DFT results

At the r²SCAN+D3(BJ)-ATM level, Zr substituting for Ti (site 1 of 2) in Ti2AlC (R3m) (1 in 14) shows a mean density of states in a window of roughly ±0.4 eV centred on EF of 0.406 states/eV per atom.
At the DFT-LDA level, the neutral point defect Y_Au (next to 3 Au, 5 Ga and 2 Y) in triclinic YAu₃Ga₂ (P-1) (supercell of 24 atoms) shows a mean density of states in a window of roughly ±0.4 eV centred on EF of 0.400 states/eV per atom.
At the r2SCAN meta-GGA level, the neutral point defect N_C (site 1 of 2) in trigonal Nb₃AlC₂N₂ (P3m1) (supercell of 32 atoms) shows a mean density of states in a window of roughly ±0.4 eV centred on EF of 0.394 states/eV per atom.
At the r2SCAN meta-GGA level, a neutral Ti-on-Sb antisite (next to 2 Pt and 8 Ti) in Ti10PtSb5 (I422) (32-atom cell) shows a mean density of states in a window of roughly ±0.4 eV centred on EF of 0.871 states/eV per atom.
According to r2SCAN meta-GGA, monoclinic Hf₃Ir₂Cu (P2/m) has a mean density of states in a window of roughly ±0.4 eV centred on EF of 0.530 states/eV per atom.
At the AM05 level, the point defect W_Ti in tetragonal ordered Hf₀.₅Ti₀.₅CuGe₂ (P4mm) (substituted fraction x = 1/4) shows a mean density of states in a window of roughly ±0.4 eV centred on EF of 0.314 states/eV per atom.
According to r2SCAN meta-GGA, the point defect Ti_Nb (site 2 of 2) in orthorhombic TaNb₂WP₄ (Pmm2) (substituted fraction x = 1/8) has a mean density of states in a window of roughly ±0.4 eV centred on EF of 0.305 states/eV per atom.
At the HSE06 hybrid DFT level, La5Tl3 (C2/c) shows a mean density of states in a window of roughly ±0.4 eV centred on EF of 0.747 states/eV per atom.
At the HSE06 hybrid DFT level, Ta substituting for Ti in Ti2NbZn3 (P4/mmm) (1 in 8) shows a mean density of states in a window of roughly ±0.4 eV centred on EF of 0.572 states/eV per atom.
According to r2SCAN meta-GGA, triclinic Sc₃Ir₆Al₂Ga₁₉ (P1) (pair arrangement: intermediate) has a mean density of states in a window of roughly ±0.4 eV centred on EF of 0.398 states/eV per atom.
According to optB88-vdW, monoclinic ordered Si₁.₅Ge₀.₅C (P2) (remark: doubtful: the average over energy may be far from the value at the Fermi level itself, and can even change the other way) has a mean density of states in a window of roughly ±0.4 eV centred on EF of 0.097 states/eV per atom.
At the DFT (PBEsol) level, the point defect Na_Zr in tetragonal ZrTiSn (P4/nmm) (substituted fraction x = 1/8) shows a mean density of states in a window of roughly ±0.4 eV centred on EF of 0.986 states/eV per atom.
According to rev-vdW-DF2, the point defect W_Ba in trigonal BaSi₂ (substituted fraction x = 1/9) has a mean density of states in a window of roughly ±0.4 eV centred on EF of 0.441 states/eV per atom.
At the DFT-LDA level, the point defect Au_Co in tetragonal CoTe (P4/nmm) (substituted fraction x = 1/16) shows a mean density of states in a window of roughly ±0.4 eV centred on EF of 0.985 states/eV per atom.
At the HSE06 hybrid DFT level, the point defect Bi_Si in tetragonal Nb₃Si₂ (P4/mbm) (substituted fraction x = 1/12) shows a mean density of states in a window of roughly ±0.4 eV centred on EF of 0.453 states/eV per atom.
At the DFT (PBEsol) level, monoclinic ordered GaAs₀.₄Sb₀.₆ (Cm) (remark: doubtful: it relaxed to a cell whose proportions differ from the given one's by over 8%) shows a mean density of states in a window of roughly ±0.4 eV centred on EF of 0.051 states/eV per atom.
According to r2SCAN meta-GGA, tetragonal Ag₃BiSe₄ (I-42m) has a mean density of states in a window of roughly ±0.4 eV centred on EF of 0.549 states/eV per atom.
According to r2SCAN meta-GGA, the point defect Ca_Y (site 2 of 3) in tetragonal ordered Mg₀.₈Zn₀.₂Y (P4/mmm) (10% Ca substitution) has a mean density of states in a window of roughly ±0.4 eV centred on EF of 0.895 states/eV per atom.
According to rMS-RPBEl, orthorhombic Ca₅YAg₃ (Amm2) has a mean density of states in a window of roughly ±0.4 eV centred on EF of 0.831 states/eV per atom.
At the r²SCAN+SOC level, the neutral point defect Yᵢ in tetragonal Y₃Pd₁₂Bi (P4/mmm) (supercell of 32 atoms) shows a mean density of states in a window of roughly ±0.4 eV centred on EF of 0.289 states/eV per atom.
At the WC level, cubic Pd₃Sn₂S₂ (I2₁3) shows a mean density of states in a window of roughly ±0.4 eV centred on EF of 0.344 states/eV per atom.
At the DFT (PBEsol) level, the point defect Ag_Pd in orthorhombic HfPd (Cmcm) (substituted fraction x = 1/12) shows a mean density of states in a window of roughly ±0.4 eV centred on EF of 0.763 states/eV per atom.
According to HSE06 hybrid DFT, the neutral point defect Ag_Cu in orthorhombic AuAgCu₂ (Pmmm) (supercell of 32 atoms) has a mean density of states in a window of roughly ±0.4 eV centred on EF of 0.220 states/eV per atom.
According to HSE06 hybrid DFT, the neutral point defect Pd_Te (3-fold site) in rhombohedral Pd₂Te₃ (R-3m) (supercell of 35 atoms) has a mean density of states in a window of roughly ±0.4 eV centred on EF of 0.446 states/eV per atom.
At the DFT (PBEsol) level, the point defect W_Zr (site 1 of 3) in trigonal Zr₁₀Si₇ (P-31m) (substituted fraction x = 1/30) shows a mean density of states in a window of roughly ±0.4 eV centred on EF of 0.551 states/eV per atom.
At the MS-PBEl level, the neutral point defect Va_Au in rhombohedral Au₂GeSb (R-3m) (supercell of 28 atoms) shows a mean density of states in a window of roughly ±0.4 eV centred on EF of 0.436 states/eV per atom.
At the HSE06 hybrid DFT level, the neutral point defect Hᵢ in tetragonal ordered LaPt₂Ga₀.₅Al₁.₅ (P-4m2) (supercell of 40 atoms) shows a mean density of states in a window of roughly ±0.4 eV centred on EF of 0.551 states/eV per atom.
At the HSE06 hybrid DFT level, a neutral Ti-on-Nb antisite in Ti4NbCN4 (I4/mmm) (50-atom cell) shows a mean density of states in a window of roughly ±0.4 eV centred on EF of 0.334 states/eV per atom.
At the DFT (PBEsol) level, the point defect Ni_Au in trigonal Au₂Zn₃ (P-3m1) (substituted fraction x = 1/18) shows a mean density of states in a window of roughly ±0.4 eV centred on EF of 0.347 states/eV per atom.
According to DFT (PBEsol), the neutral point defect Va_Ti in rhombohedral Al₄Ti₂C₅ (R-3m) (supercell of 33 atoms) has a mean density of states in a window of roughly ±0.4 eV centred on EF of 0.323 states/eV per atom.
According to TM, C15 TiCo₂ has a mean density of states in a window of roughly ±0.4 eV centred on EF of 1.391 states/eV per atom.
According to optB88-vdW+U, the point defect Mn_Cu in cubic GdAgCu₄ (F-43m) (substituted fraction x = 1/16) has a mean density of states in a window of roughly ±0.4 eV centred on EF of 0.472 states/eV per atom, a spin polarization near the Fermi level of -8.22 %, a cell spin magnetic moment of 32.38 Bohr magnetons and a largest atomic spin magnetic moment of 6.916 Bohr magnetons.